DFT results

Q: What does PBEsol (partly with r2SCAN force constants) + T-matrix give for the Ga vacancy in monoclinic gallium oxide (octahedral Ga site, charge -3) (remark: not checked against measurements; the defect's scattering is probably a little low; a charged defect's resonance can depend on the cell's size; a lower structure may have been missed; this charge state may not be the stable one)?
A: The minimum resonant phonon-scattering frequency, sharp or broad, from the phase shifts δ(ω) is 3.0 THz.

Task: estimate the r2SCAN+rVV10 result for polar o-ZrO2 with 12.5% of the cations replaced by Ti (clamped to the polar phase's (001) plane at +2% biaxial strain, in its own lowest orientation, one quasi-random Zr28Ti4O64 cell).
Answer: crystal volume per cation-sublattice site 34.20 Å^3 and mean in-plane stress (tensile positive) 3.7 GPa

Task: estimate the PBEsol ΔSCF on r2SCAN geometries result for the O–Ca complex (O(N)–Ca(Al)) in w-aluminum nitride (charge 0, atom: Ca with 4 N at 2.18 to 2.92 Å and 1 O at 2.21 Å, part of the defect) (remark: such values missed their lab check, which had only other elements).
Answer: Ca 2p core-level binding energy shift relative to substitutional Ca on the Al site in charge state -1 1.05 eV

Q: What does GGA-PBEsol give for Pt at the Mo/TiN coincidence phase boundary, (110) plane of Mo against the Ti-terminated (111) plane of TiN (one solute atom per 0.98 nm², matched at 14:13 surface cells, rotated by 0.8°, TiN strained by 0.2% and -2.7%) (remark: the same calculation in r2SCAN missed its lab check; an idealized interface, with no sites tried inside the TiN)?
A: The Rice-Wang ΔW_sep per solute, solute retained on the cleaved TiN surface (< 0 embrittling) is -0.23 eV.

Task: estimate the PBEsol ΔSCF on r2SCAN+rVV10 geometries result for an O atom (bonded to S, and to Hf of the surface; one of 2 alike) of intact adsorbed MeSO3H on hydroxylated monoclinic HfO2(-111) surface (2.3 terminal OH/nm², 2.3 bridging OH/nm²) (coverage 0.76 per nm²) (remark: not checked against measurements; at best metastable, as a reacted form is lower).
Answer: shift in oxygen 1s binding energy from that of oxygen bonded to sulfur in methanesulfonic acid vapor -0.12 eV

Q: What does r2SCAN+rVV10 give for cubic rocksalt (B1) GaN with magnesium and tantalum substituting 4.17% and 2.08% of the cations, respectively (stress-free, one quasi-random Ga45Mg2TaN48 cell)?
A: The mean Bader charge on Ga atoms is 1.76 e, the mean Bader charge on Ta atoms is 2.69 e, the mean Bader charge on Mg atoms is 1.72 e and the mean Bader charge on N atoms is -1.78 e.

Q: What does PBEsol on r2SCAN geometries give for an N vacancy (3.5 Å into the electrode from the electrode's outer plane that the polarization points towards; nearest its centre are Ti at 2.2 Å, Ti at 2.2 Å and Ti at 2.2 Å) in a stack of orthorhombic Hf0.5Zr0.5O2 between TiN(111) electrodes with 5.6 more O per nm² (remark: atoms' shifts narrowly missed their lab check; one small model of the interface; the oxide has a head-to-head domain wall)?
A: The defect-induced Ti 2p BE shift without final-state effects (mean of 3 atoms 2.2 Å from the defect center, lower signed value of the 2 site types there) is -0.30 eV, the mean initial-state Ti 2p core-level shift (CLS) in binding energy due to the defect for 3 atoms at 2.2 Å from its centre (higher in value of 2 inequivalent sets there) is -0.26 eV, the defect-induced N 1s BE shift without final-state effects (mean of 2 atoms 2.9 Å from the defect center) is 0.03 eV, the defect-induced N 1s BE shift without final-state effects (mean of 3 atoms 3.0 Å from the defect center, lower signed value of the 2 site types there) is -0.01 eV, the mean initial-state N 1s core-level shift (CLS) in binding energy due to the defect for 5 atoms at 3.0 Å from its centre (higher in value of 2 inequivalent sets there) is 0.04 eV and the N 1s ΔBE due to the defect (initial state, single atom, r = 3.1 Å from the defect centre) is 0.05 eV.

Task: estimate the HSE06 on r2SCAN geometries result for a Ga atom (bonded to 4 O; 3.46 Å from the defect) at an O vacancy (charge +2; the missing O was bonded to 2 Ga and 1 Zn; nearest metals Ga at 2.1 Å, Ga at 2.5 Å, Zn at 2.6 Å, Ga at 2.9 Å and Ga at 3.3 Å) in amorphous Ga-Zn-O with Ga:Zn = 5:1 (remark: such values missed their lab check; a learned potential made the glass; includes a lasting rearrangement of the glass).
Answer: ⁷¹Ga C_Q -8.0 MHz

Q: What does PBEsol ΔSCF on r2SCAN+rVV10 geometries give for a Cl atom (bonded to Si; Cl-Si 2.11 Å; one of 3 alike) of intact adsorbed SiCl4 on Si(100)-(2×1), with one NH2 and one H on each dimer, and every NH2 on the same side of the row (coverage 0.85 per nm²) (remark: not checked against measurements)?
A: The E_B(Cl 2p3/2) − E_B(Cl 2p3/2, Cl bonded to Si in SiCl4 gas) is -3.10 eV.

Q: What does r2SCAN+rVV10 on rev-vdW-DF2 geometries give for an ordered monolayer of the carboxylic acid C13H23F3O2 (R-COOH → RCOO* + H*, R = 12,12,12-trifluorododecyl, H* on a surface anion) on clean rutile SnO2 (110) surface (remark: not checked against measurements; sensitive to the slab's thickness; a small difference, which magnifies errors; at one density or more, not every molecule is bonded to the surface; at one density or more, protons moved, so the layer isn't quite the equation's product)?
A: The incremental reaction energy per added molecule (3.11 → 4.66 nm⁻², negative if exothermic) is -1.9 eV.

Task: estimate the rev-vdW-DF2 result for a bilayer of WSiGeN4 (N-Si-N-W-N-Ge-N from the bottom) on WSi2N4 in AbBcBbA BaAcAaB stacking (sites lettered from the bottom, anions in capitals, strained to a common lattice) (remark: not checked against measurements).
Answer: energy of the valence band top measured from the vacuum level above -5.775 eV and energy of the conduction band bottom with the top-side vacuum level set to zero -3.954 eV

Task: estimate the PBEsol ΔSCF on r2SCAN+rVV10 geometries result for an O atom (in a molecule with no bond to the surface; bonded to H and C; donating an H bond to O) of intact adsorbed CF3COOH on α-cristobalite SiO2(101) with 2.4 OSiMe3 and 2.4 OH per nm² (coverage 0.61 per nm²) (remark: its lab check passed, but had no case like this; one of several forms of this termination; at best metastable, as a reacted form is lower).
Answer: binding energy E_b of the oxygen 1s level with respect to the vacuum level of the surface without adsorbates (calibrated to one measured line) 539.19 eV and O 1s core-level shift with respect to the substrate line 1.97 eV

Task: estimate the r2SCAN-D4/SMD//B3LYP-D4 result for Si–Si scission by aqueous N(CH3)4⁺/OH⁻ in Si(SiH3)2F-SiH3 (Si cluster model) (3 further explicit waters, etchant at 1 mol/L, its parts already together, associative path) (remark: this method missed its lab check).
Answer: ΔG of the reactant complex vs. separated reactants (25 °C) 19.6 kJ/mol, Gibbs free energy change for forming the intermediate adduct from the separated reactants at 25 °C -3.6 kJ/mol, Gibbs free energy of TS2 (Si–Si cleavage and H transfer) relative to the separated reactants at 25 °C 20.7 kJ/mol and product-complex free energy at 25 °C, referenced to the free reactants -98.3 kJ/mol

Q: What does HSE06 on r2SCAN geometries give for an O atom (bonded to 2 Ga and 1 Zn; 3.33 Å from the defect) at an O vacancy (charge 0; the missing O was bonded to 2 Ga and 1 Zn; nearest metals Ga at 1.4 Å, Ga at 1.7 Å, Zn at 2.1 Å, Ga at 3.5 Å and Ga at 3.8 Å) in amorphous Ga-Zn-O with Ga:Zn = 2:1 (remark: such values missed their lab check; a learned potential made the glass)?
A: The ¹⁷O C_Q is 5.14 MHz.

Q: What does HISS give for H interstitial in an amorphous In-La mixed oxide (In:La = 5:1 by moles of metal) (12 sampled sites that can trap electrons, Fermi level at the conduction band minimum) (remark: a learned potential made the glass; not checked against measurements)?
A: The proportion of sites with a stable charge of +1 is 92 % and the proportion of sites with a stable charge of -1 is 8 %.

Q: What does r2SCAN+rVV10 give for polar orthorhombic (Pca21) HfO2 with Ga on 9.38% of the cation sites and V on 9.38% of the cation sites (stress-free, one quasi-random Hf26Ga3V3O64 cell)?
A: The average effective coordination number of Ga is 4.8, the average bond length l_av of Ga is 1.964 Å, the average effective coordination number of Hf is 6.4, the average bond length l_av of Hf is 2.113 Å, the average effective coordination number of V is 4.5 and the average bond length l_av of V is 1.810 Å.